DFT results

Task: estimate the transition-state theory on optB88-vdW//r²SCAN+rVV10 result for the reaction O-H* + Ru(tmm)(CO)3 → O-Ru(CO)3(tmm·H)* (Ru(tmm)(CO)3 = tricarbonyl(trimethylenemethane)ruthenium) at a full inhibitor layer of acetic acid (bound by AcOH + OH* → C2H3O2* + H2O; 3.4 per nm²) on amorphous SiO2 surface bearing 4.1 OH groups per nm² (1.45 nm² slab cell, gas phase at 10 Pa) (remark: not checked against measurements; an unconfirmed saddle; one patch of a glass that a learned potential made; the slab has a lower form; with estimated vibrations).
Answer: log10 of the first-order rate constant for reaction of the adsorbed species, in s⁻¹, at 250 °C -3.7